Calculations on the gas-phase reaction SiCl2(NMe2)2 → SiCl2(NMe2) + NMe2 with a collision-limit estimate on r2SCAN-D4//PBE0-D3(BJ) (remark: not checked against measurements) yield a maximum possible log10 k∞ at 200 °C, k∞ in s⁻¹ of -20.3, a maximum possible log10 k∞ at 300 °C, k∞ in s⁻¹ of -13.2 and a maximum possible log10 k∞ at 400 °C, k∞ in s⁻¹ of -8.2.